ordered PbSe0.25Te0.75 (P4/mmm, no. 123) was studied in LAK (remark: doubtful: it includes the strain energy of another functional's geometry), where its formation enthalpy equals -0.49 eV/atom. Al2O6PbSn (I-42m, no. 121) was studied in PBE0, where its theoretical minimum vertical band gap equals 3.385 eV. NbSi6Ta2 (C222, no. 21) (under biaxial strain of +1.6% in the (100) plane, other dimensions fixed) was studied in PBE, where its N(E) within ~0.2 eV of EF equals 0.394 states/eV per atom, its E(ε) − E(0) equals 10.87 meV per atom and its mean in-plane stress σ∥ (positive = tensile) equals 7.221 GPa. Within PET-MAD-S 1.6 (machine-learned potential), Mo3IrCuAl3 (P3m1) (+1% biaxial strain in the (0001) plane) is found to have an E(ε) − E(0) of 3.042 meV per atom and a mean in-plane stress σ∥ (positive = tensile) of 3.070 GPa.